Simulation summary

We ran r2SCAN+rVV10 with HSE06 band edges on orthorhombic Sr₂In₂O₅(100) with a hexagonal Be(0001) overlayer (remark: this method failed a lab check: a barrier's change between two metals on one substrate) and found that its Ec − EF at the interface is 1.14 eV and its EF − Ev at the interface is 1.16 eV. When the VCoSi/4H-SiC(0001̄) interface is calculated with r2SCAN with HSE06 band edges (remark: this method failed its lab check), the Ec − EF at the interface is 1.54 eV and the EF − Ev at the interface is 1.59 eV. When the Cr/BeTe(110) interface is calculated with r2SCAN with HSE06 band edges (remark: this method failed a lab check: a barrier's change between two contacts on one III–V crystal; this method failed a lab check: a barrier's change between two nitrides or other such compounds on Si or Ge), the Ec − EF at the interface is 1.10 eV and the EF − Ev at the interface is 1.30 eV. We ran r2SCAN+rVV10 with HSE06 band edges on Fm-3m Pt(111) on Pnma LaGaO3(110) (remark: this method failed a lab check: a barrier's change between two metals on one substrate) and found that its Ec − EF at the interface is 2.78 eV and its EF − Ev at the interface is 2.72 eV.